Calculated properties

formula	case	functional	remark	net Cu gain per ALD cycle at a substrate temperature of 100 °C [atoms/nm²]	net Cu gain per ALD cycle at a substrate temperature of 200 °C [atoms/nm²]
thermal ALD of Cu on Cu(111) from [Cu(iPr-amd)]2, then chd	doses: 10 Pa for 2 s then 100 Pa for 10 s, with 5 s purges, chd: 1,3-cyclohexadiene, iPr-amd: N,N'-diisopropylacetamidinate	a mean-field microkinetic model on r2SCAN+rVV10//rev-vdW-DF2 (worse than guessing on published processes)	this model missed its lab check; the precursor already loosens a ligand as it lands; the model has no sink for the precursor's carbon, so any that stays limits growth; unlimited, CVD-like growth from an endless supply of gas	52	6000